TaNbC2 (Cm), -0.5% uniaxial strain along [001] by DFT-PBEsol → density of states within about 0.4 eV of the Fermi level 0.333 states/eV per atom, energy relative to the unstrained cell 0.401 meV/atom, uniaxial stress, positive in tension -2.464 GPa
Pb3 Pd8 Si1 (No. 187), external pressure of 12 GPa by DFT (LDA) → density of states within about 0.4 eV of the Fermi level 0.429 states/eV per atom
Ge1 Si1 Ta1 (No. 99), fixed WGeSi cell by DFT-PBEsol → density of states within about 0.4 eV of the Fermi level 0.266 states/eV per atom
ordered Hf₀.₅Ti₀.₅VO₄ (No. 35) by DFT-r2SCAN → density of states within about 0.4 eV of the Fermi level 0.248 states/eV per atom, spin polarisation near the Fermi level 99.71 %, largest spin moment on one atom 1.155 μB